Simulation summary

PBE run on HgCd2BeSe4 (Pm) (remark: without LO-TO splitting) finished: highest Γ-point phonon frequency = 461 cm-1
PBE run on cubic titanium dihydride (remark: without LO-TO splitting) finished: highest Γ-point phonon frequency = 1283 cm-1